DFT results

trigonal Ca2 Si6 Zr1 [P-3m1]
functional: DFT-r2SCAN
average volume per atom: 19.4 Å^3/atom